Q: What does PBEsol give for tetragonal Hg2GeS4 [I-42m, #121]?
A: The electron effective mass is 0.16 electron masses.

Task: estimate the PBEsol result for CsPo [Pbam] (+1% biaxial strain in the (001) plane).
Answer: electron effective mass 0.59 electron masses

Q: What does LDA give for tetragonal NaCaIrH6 [P4/nmm, #129] ((001) plane strained biaxially by -0.8%)?
A: The electron effective mass is 0.53 electron masses.

Task: estimate the PBEsol result for orthorhombic Si2CO6 [C222, #21].
Answer: electron effective mass 0.54 electron masses

Task: estimate the PBEsol+U result for tetragonal Rb2VSeCl5 [I4mm, #107] (remark: doubtful).
Answer: electron effective mass 3.32 electron masses

Task: estimate the r2SCAN result for Na3LiO4 [Amm2] (remark: doubtful: it relaxed to a cell whose proportions differ from the given one's by over 8%).
Answer: electron effective mass 1.14 electron masses

Q: What does LDA give for trigonal HgMg3Se3Te [P3m1, #156] (remark: doubtful: the gap is so narrow that the bands may be inverted)?
A: The electron effective mass is 0.07 electron masses.

Task: estimate the PBEsol result for tetragonal SnGeSi6 [I-4, #82] ((100) plane strained biaxially by +1.2%) (remark: doubtful: the gap is so narrow that the bands may be inverted).
Answer: electron effective mass 0.26 electron masses